Relaxed structures from a DFT study of the Al vacancy at the Al core of the 30° Shockley partial in AlAs (F-43m)

They can include metastable forms and reference structures, such as a clean host or a free molecule. Learned potentials proposed many of the starting structures, and made any amorphous part.

The defect in the perfect supercell (Al287As288, charge +1, net moment 2 μB), relaxed in r2SCAN:
575
Lattice="20.8685 -19.675 0 20.8685 19.675 0 0 0 16.0646" pbc="T T T"
As 20.87 -17.214 0
Al 23.19 -16.395 0
As 16.232 -13.939 -0.001
As 23.19 -13.935 0
Al 18.551 -13.118 0
Al 25.509 -13.115 0.001
As 11.594 -10.66 -0.001
As 18.552 -10.658 0
As 25.511 -10.655 0
Al 13.913 -9.84 0
Al 20.871 -9.837 0
Al 27.832 -9.835 0
As 13.913 -7.379 0
As 20.871 -7.378 0
Al 9.275 -6.561 0
Al 16.232 -6.559 0
Al 23.19 -6.557 0
As 9.275 -4.101 0
As 16.231 -4.099 0
As 23.187 -4.098 0
As 30.139 -4.096 0.004
As 37.108 -4.093 0.001
Al 4.639 -3.28 -0.001
Al 11.593 -3.281 0
Al 18.55 -3.278 0
Al 25.506 -3.279 0
As 4.638 -0.82 -0.001
As 11.594 -0.821 0
As 18.549 -0.818 0
As 25.505 -0.82 0
As 39.422 -0.817 0
Al 0.004 0.002 -0.001
Al 6.957 -0.001 0
Al 13.912 -0.002 0
Al 20.868 0.001 0
Al 27.824 -0.002 -0.001
Al 34.782 -0.01 -0.001
As 6.956 2.459 0
As 13.912 2.459 0
As 20.867 2.461 0
As 27.824 2.458 -0.001
Al 9.274 3.277 0
Al 16.23 3.279 0.001
Al 23.186 3.28 0
Al 30.143 3.273 -0.001
Al 37.101 3.275 0
As 9.274 5.737 0.001
As 16.231 5.74 0
As 23.186 5.739 0
As 30.144 5.734 -0.001
Al 11.592 6.553 0
Al 18.549 6.56 0
Al 25.505 6.558 0
Al 32.462 6.554 -0.001
As 11.591 9.012 0.002
As 25.505 9.017 -0.001
Al 20.867 9.839 -0.001
Al 27.824 9.835 0
As 20.869 12.298 -0.001
As 27.824 12.295 0
Al 23.188 13.117 0
As 23.188 15.577 -0.001
Al 18.556 16.399 -0.001
Al 19.711 -16.395 2.008
As 19.711 -13.936 2.008
As 26.666 -13.937 2.009
Al 15.073 -13.119 2.008
Al 22.03 -13.116 2.008
As 15.073 -10.659 2.007
As 22.031 -10.656 2.008
As 28.985 -10.658 2.01
Al 10.434 -9.841 2.008
Al 17.392 -9.838 2.008
Al 24.35 -9.837 2.008
As 10.434 -7.38 2.008
As 17.392 -7.378 2.008
As 24.353 -7.378 2.005
As 31.299 -7.378 2.015
Al 12.753 -6.56 2.008
Al 19.711 -6.558 2.008
Al 26.674 -6.557 2.007
Al 33.611 -6.552 1.984
As 5.797 -4.1 2.007
As 12.753 -4.1 2.008
As 19.709 -4.098 2.008
As 26.664 -4.098 2.009
As 33.621 -4.096 2.015
Al 8.116 -3.281 2.008
Al 15.072 -3.28 2.008
Al 22.028 -3.278 2.008
Al 28.981 -3.279 2.011
Al 35.94 -3.281 2.006
As 1.16 -0.819 2.007
As 8.116 -0.821 2.008
As 15.072 -0.819 2.008
As 22.027 -0.819 2.008
As 28.983 -0.82 2.008
As 35.942 -0.821 2.008
Al 3.479 0 2.008
Al 10.434 -0.002 2.008
Al 17.39 0.001 2.009
Al 24.346 0 2.008
Al 31.304 -0.012 2.006
Al 38.261 0 2.007
As 3.478 2.459 2.008
As 10.434 2.459 2.008
As 17.39 2.462 2.009
As 24.346 2.46 2.008
As 31.306 2.451 2.004
As 38.261 2.46 2.008
Al 5.797 3.278 2.009
Al 12.752 3.277 2.008
Al 19.708 3.281 2.008
Al 26.664 3.278 2.007
Al 33.623 3.274 2.007
As 12.752 5.738 2.009
As 19.707 5.741 2.008
As 26.665 5.738 2.008
As 33.623 5.735 2.007
Al 8.115 6.557 2.009
Al 15.066 6.565 2.001
Al 22.027 6.559 2.008
Al 28.984 6.555 2.007
As 15.063 9.033 1.997
As 22.026 9.019 2.007
As 28.984 9.015 2.007
Al 10.434 9.838 2.008
Al 17.384 9.843 2.002
Al 24.345 9.837 2.008
As 17.376 12.301 1.998
As 24.345 12.297 2.008
Al 19.703 13.12 2.001
Al 26.665 13.115 2.008
As 19.71 15.578 2.007
Al 22.03 16.397 2.007
As 20.869 -17.215 4.016
Al 23.188 -16.396 4.016
As 16.233 -13.936 4.016
As 23.188 -13.937 4.016
Al 18.552 -13.116 4.016
Al 25.506 -13.118 4.017
As 11.595 -10.66 4.015
As 18.552 -10.657 4.016
As 25.507 -10.658 4.017
Al 13.914 -9.839 4.016
Al 20.871 -9.837 4.016
Al 27.825 -9.839 4.017
As 13.914 -7.379 4.016
As 20.872 -7.377 4.015
As 27.824 -7.379 4.018
Al 9.274 -6.561 4.016
Al 16.233 -6.559 4.016
Al 23.191 -6.557 4.015
Al 30.141 -6.557 4.019
As 9.275 -4.101 4.016
As 16.232 -4.099 4.016
As 23.187 -4.098 4.016
As 30.142 -4.098 4.017
As 37.1 -4.097 4.015
Al 4.638 -3.28 4.016
Al 11.594 -3.281 4.016
Al 18.55 -3.278 4.017
Al 25.505 -3.279 4.017
Al 32.459 -3.279 4.019
As 4.638 -0.821 4.016
As 11.594 -0.821 4.016
As 18.549 -0.817 4.017
As 25.506 -0.82 4.016
As 32.463 -0.82 4.017
As 39.419 -0.819 4.015
Al 0.001 0.001 4.016
Al 6.956 -0.002 4.016
Al 13.912 -0.001 4.016
Al 20.868 0.002 4.017
Al 27.824 0 4.016
Al 34.782 -0.001 4.015
As 6.956 2.458 4.016
As 13.912 2.46 4.016
As 20.867 2.462 4.017
As 27.825 2.459 4.015
As 34.783 2.459 4.015
Al 9.274 3.277 4.016
Al 16.228 3.284 4.014
Al 23.186 3.28 4.016
Al 30.144 3.273 4.014
Al 37.101 3.279 4.016
As 9.274 5.737 4.017
As 16.226 5.748 4.013
As 23.186 5.74 4.016
As 30.145 5.734 4.014
Al 11.591 6.558 4.016
Al 18.547 6.562 4.014
Al 25.505 6.558 4.016
Al 32.464 6.555 4.015
As 11.591 9.017 4.016
As 18.543 9.023 4.013
As 25.504 9.017 4.016
Al 13.907 9.841 4.012
Al 20.864 9.84 4.014
Al 27.824 9.834 4.016
As 13.909 12.3 4.007
As 20.86 12.299 4.013
As 27.824 12.294 4.016
Al 16.226 13.12 4.012
Al 23.183 13.118 4.014
As 23.187 15.576 4.015
Al 18.55 16.397 4.015
Al 19.711 -16.395 6.024
As 19.71 -13.936 6.024
As 26.665 -13.937 6.024
Al 15.074 -13.117 6.024
Al 22.029 -13.117 6.024
As 15.074 -10.657 6.024
As 22.029 -10.657 6.024
As 28.984 -10.658 6.025
Al 10.435 -9.841 6.024
Al 17.393 -9.837 6.024
Al 24.348 -9.838 6.025
As 10.435 -7.38 6.024
As 17.394 -7.377 6.024
As 24.347 -7.379 6.024
As 31.301 -7.378 6.024
Al 12.754 -6.56 6.024
Al 19.713 -6.557 6.024
Al 26.664 -6.558 6.025
Al 33.615 -6.555 6.024
As 5.796 -4.101 6.023
As 12.754 -4.1 6.024
As 19.71 -4.098 6.024
As 26.665 -4.099 6.025
As 33.622 -4.097 6.024
Al 8.115 -3.281 6.024
Al 15.072 -3.279 6.024
Al 22.028 -3.278 6.024
Al 28.982 -3.279 6.024
Al 35.941 -3.278 6.023
As 1.16 -0.819 6.023
As 8.116 -0.822 6.024
As 15.072 -0.819 6.024
As 22.028 -0.819 6.024
As 28.984 -0.819 6.024
As 35.942 -0.819 6.023
Al 3.479 -0.001 6.024
Al 10.434 -0.002 6.024
Al 17.389 0.004 6.024
Al 24.346 0 6.024
Al 31.302 0 6.024
Al 38.26 0.001 6.023
As 3.478 2.459 6.024
As 10.434 2.458 6.024
As 17.387 2.467 6.024
As 24.347 2.46 6.024
As 31.305 2.459 6.024
As 38.26 2.46 6.023
Al 5.797 3.278 6.024
Al 12.751 3.279 6.024
Al 19.707 3.283 6.024
Al 26.665 3.279 6.024
Al 33.623 3.278 6.023
As 12.751 5.739 6.025
As 19.705 5.743 6.024
As 26.666 5.738 6.024
As 33.623 5.738 6.024
Al 8.115 6.557 6.025
Al 15.067 6.563 6.024
Al 22.025 6.56 6.024
Al 28.985 6.553 6.024
As 15.067 9.024 6.024
As 22.023 9.02 6.023
As 28.985 9.014 6.024
Al 10.433 9.837 6.024
Al 17.385 9.841 6.024
Al 24.343 9.837 6.024
As 17.384 12.3 6.024
As 24.34 12.297 6.023
Al 19.704 13.119 6.023
Al 26.662 13.115 6.024
As 19.709 15.578 6.023
Al 22.028 16.397 6.023
As 20.87 -17.215 8.032
Al 23.188 -16.396 8.032
As 16.233 -13.936 8.032
As 23.188 -13.936 8.032
Al 18.552 -13.116 8.032
Al 25.506 -13.117 8.033
As 11.595 -10.659 8.032
As 18.552 -10.656 8.033
As 25.507 -10.658 8.033
Al 13.914 -9.839 8.032
Al 20.871 -9.837 8.033
Al 27.825 -9.838 8.033
As 13.914 -7.379 8.032
As 20.872 -7.377 8.034
As 27.825 -7.378 8.031
Al 9.274 -6.561 8.031
Al 16.233 -6.559 8.032
Al 23.191 -6.557 8.034
Al 30.141 -6.557 8.029
As 9.275 -4.101 8.032
As 16.232 -4.098 8.032
As 23.187 -4.098 8.033
As 30.142 -4.098 8.031
As 37.1 -4.096 8.031
Al 4.638 -3.28 8.032
Al 11.594 -3.281 8.032
Al 18.55 -3.278 8.032
Al 25.505 -3.279 8.033
Al 32.46 -3.278 8.028
As 4.638 -0.821 8.032
As 11.594 -0.82 8.032
As 18.549 -0.817 8.031
As 25.506 -0.82 8.033
As 32.463 -0.819 8.03
As 39.42 -0.818 8.031
Al 0.002 0.001 8.031
Al 6.956 -0.002 8.032
Al 13.912 -0.001 8.032
Al 20.868 0.002 8.032
Al 27.824 0 8.031
Al 34.782 -0.001 8.031
As 6.956 2.458 8.032
As 13.912 2.46 8.032
As 20.867 2.462 8.031
As 27.825 2.459 8.032
As 34.783 2.459 8.031
Al 9.274 3.278 8.032
Al 16.228 3.284 8.034
Al 23.187 3.28 8.032
Al 30.144 3.273 8.034
Al 37.102 3.279 8.031
As 9.274 5.738 8.033
As 16.226 5.748 8.035
As 23.186 5.74 8.031
As 30.145 5.734 8.033
Al 11.591 6.558 8.033
Al 18.547 6.563 8.034
Al 25.505 6.558 8.031
Al 32.464 6.555 8.032
As 11.591 9.018 8.033
As 18.543 9.023 8.034
As 25.504 9.017 8.031
Al 13.907 9.842 8.036
Al 20.864 9.84 8.033
Al 27.824 9.834 8.031
As 13.909 12.3 8.04
As 20.86 12.299 8.033
As 27.824 12.294 8.03
Al 16.226 13.12 8.036
Al 23.183 13.118 8.033
As 23.187 15.576 8.031
Al 18.55 16.398 8.031
Al 19.711 -16.395 10.04
As 19.711 -13.935 10.04
As 26.666 -13.937 10.04
Al 15.073 -13.119 10.04
Al 22.03 -13.116 10.04
As 15.073 -10.658 10.04
As 22.031 -10.656 10.041
As 28.986 -10.657 10.04
Al 10.434 -9.84 10.04
Al 17.392 -9.838 10.04
Al 24.351 -9.837 10.041
As 10.435 -7.38 10.04
As 17.392 -7.378 10.04
As 24.354 -7.378 10.044
As 31.3 -7.377 10.034
Al 12.753 -6.56 10.04
Al 19.711 -6.557 10.041
Al 26.674 -6.557 10.042
As 5.797 -4.1 10.039
As 12.753 -4.1 10.04
As 19.709 -4.098 10.04
As 26.665 -4.098 10.041
As 33.621 -4.095 10.032
Al 8.116 -3.281 10.04
Al 15.072 -3.28 10.04
Al 22.028 -3.278 10.041
Al 28.982 -3.279 10.037
Al 35.941 -3.28 10.04
As 1.16 -0.819 10.039
As 8.116 -0.821 10.04
As 15.072 -0.819 10.04
As 22.027 -0.819 10.04
As 28.983 -0.82 10.04
As 35.943 -0.82 10.038
Al 3.479 0 10.04
Al 10.434 -0.002 10.04
Al 17.39 0.001 10.04
Al 24.346 0 10.04
Al 31.304 -0.012 10.042
Al 38.261 0 10.039
As 3.479 2.459 10.04
As 10.434 2.459 10.04
As 17.39 2.462 10.039
As 24.346 2.46 10.04
As 31.306 2.451 10.044
As 38.261 2.46 10.039
Al 5.797 3.278 10.04
Al 12.752 3.278 10.04
Al 19.708 3.281 10.04
Al 26.664 3.279 10.04
Al 33.623 3.274 10.04
As 12.751 5.739 10.04
As 19.707 5.741 10.04
As 26.665 5.738 10.04
As 33.623 5.735 10.041
Al 8.115 6.557 10.04
Al 15.066 6.565 10.047
Al 22.027 6.559 10.04
Al 28.984 6.555 10.04
As 22.026 9.019 10.039
As 28.984 9.015 10.04
Al 10.434 9.839 10.042
Al 17.384 9.843 10.046
Al 24.345 9.837 10.039
As 17.377 12.301 10.049
As 24.346 12.297 10.038
Al 19.703 13.12 10.046
Al 26.665 13.115 10.039
As 19.711 15.578 10.039
Al 22.03 16.397 10.039
Al 33.61 -6.55 10.063
As 15.063 9.033 10.05
As 20.871 -17.214 12.048
Al 23.19 -16.395 12.048
As 16.232 -13.939 12.048
As 23.19 -13.935 12.049
Al 18.551 -13.118 12.048
Al 25.509 -13.116 12.048
As 11.594 -10.66 12.048
As 18.552 -10.658 12.049
As 25.512 -10.655 12.05
Al 13.913 -9.84 12.048
Al 20.871 -9.837 12.049
Al 27.832 -9.835 12.05
As 13.913 -7.379 12.048
As 20.871 -7.377 12.049
Al 9.275 -6.561 12.048
Al 16.232 -6.559 12.048
Al 23.191 -6.557 12.05
As 9.275 -4.1 12.048
As 16.231 -4.099 12.048
As 23.188 -4.098 12.049
As 30.139 -4.096 12.044
As 37.108 -4.093 12.045
Al 4.639 -3.28 12.048
Al 11.594 -3.281 12.048
Al 18.55 -3.278 12.048
Al 25.506 -3.279 12.05
As 4.638 -0.82 12.048
As 11.594 -0.821 12.048
As 18.549 -0.818 12.048
As 25.506 -0.82 12.048
As 39.422 -0.817 12.047
Al 0.004 0.002 12.048
Al 6.957 -0.001 12.048
Al 13.912 -0.001 12.048
Al 20.868 0.001 12.048
Al 27.824 -0.001 12.048
Al 34.782 -0.01 12.048
As 6.956 2.459 12.048
As 13.912 2.46 12.048
As 20.867 2.461 12.048
As 27.824 2.459 12.048
As 34.782 2.453 12.048
Al 9.274 3.277 12.049
Al 16.23 3.28 12.048
Al 23.186 3.28 12.048
Al 30.143 3.274 12.049
Al 37.101 3.275 12.047
As 9.274 5.737 12.048
As 16.23 5.74 12.048
As 23.186 5.739 12.048
As 30.144 5.735 12.048
Al 11.592 6.554 12.049
Al 18.549 6.561 12.048
Al 25.505 6.558 12.048
Al 32.463 6.555 12.048
As 11.592 9.012 12.047
As 18.548 9.02 12.049
As 25.505 9.018 12.047
Al 20.867 9.839 12.048
Al 27.824 9.835 12.048
As 20.869 12.298 12.047
As 27.824 12.295 12.047
Al 23.188 13.117 12.047
As 23.189 15.577 12.047
Al 18.556 16.399 12.047
As 27.841 -7.376 12.054
Al 30.174 -6.552 12.053
Al 32.466 -3.317 12.054
As 32.467 -0.838 12.055
Al 13.896 9.855 12.073
As 13.894 12.316 12.076
Al 16.212 13.127 12.071
Al 19.71 -16.399 14.056
As 19.709 -13.938 14.056
As 26.67 -13.931 14.057
Al 15.073 -13.12 14.056
Al 22.029 -13.117 14.057
As 15.073 -10.659 14.056
As 22.03 -10.657 14.057
As 28.997 -10.646 14.057
Al 10.434 -9.84 14.056
Al 17.392 -9.838 14.056
Al 24.35 -9.837 14.057
As 10.434 -7.38 14.056
As 17.392 -7.378 14.056
As 24.353 -7.378 14.057
As 31.341 -7.363 14.057
Al 12.753 -6.56 14.056
Al 19.711 -6.558 14.057
Al 26.673 -6.557 14.057
As 5.797 -4.1 14.056
As 12.753 -4.1 14.056
As 19.709 -4.098 14.056
As 26.666 -4.098 14.057
As 33.625 -4.146 14.055
Al 8.116 -3.281 14.056
Al 15.072 -3.28 14.056
Al 22.028 -3.278 14.057
Al 28.986 -3.282 14.056
Al 35.935 -3.313 14.055
As 1.162 -0.817 14.056
As 8.116 -0.821 14.056
As 15.072 -0.82 14.056
As 22.027 -0.819 14.056
As 28.983 -0.822 14.056
As 35.935 -0.835 14.055
Al 3.481 0.001 14.056
Al 10.434 -0.002 14.056
Al 17.39 0.001 14.056
Al 24.346 0 14.056
Al 31.303 -0.012 14.056
Al 38.259 -0.01 14.056
As 3.481 2.462 14.056
As 10.434 2.458 14.057
As 17.39 2.461 14.056
As 24.346 2.46 14.056
As 31.305 2.452 14.056
As 38.257 2.454 14.056
Al 5.8 3.281 14.056
Al 12.752 3.277 14.057
Al 19.709 3.281 14.056
Al 26.664 3.279 14.056
Al 33.622 3.273 14.056
As 12.752 5.737 14.057
As 19.708 5.74 14.056
As 26.664 5.738 14.056
As 33.623 5.734 14.056
Al 8.123 6.562 14.057
Al 15.07 6.556 14.057
Al 22.027 6.559 14.056
Al 28.983 6.555 14.056
As 15.073 9.014 14.056
As 22.026 9.019 14.055
As 28.984 9.015 14.056
Al 17.388 9.841 14.056
Al 24.345 9.837 14.056
Al 10.46 9.854 14.057
As 17.397 12.3 14.056
As 24.346 12.297 14.056
Al 19.713 13.12 14.055
Al 26.665 13.115 14.056
As 19.713 15.579 14.055
Al 22.032 16.398 14.055
Al 13.895 9.856 16.04
As 13.893 12.315 16.034
Al 16.212 13.126 16.04
As 27.841 -7.376 16.06
Al 30.174 -6.552 16.06
Al 32.467 -3.317 16.058
As 32.467 -0.838 16.057
As 34.782 2.453 16.063
As 18.548 9.02 16.063
